Simulation summary

We ran RPBE//rev-vdW-DF2 on the reaction (CH3)3CNH2* → CH3C(CH2)(CH3)NH2* + H* on Mo(110) precovered with 2.9 (CH3)3CN per nm² (1.75 nm² cell) and found that its energy of the transition state relative to the gas-phase reactant is 2.62 eV.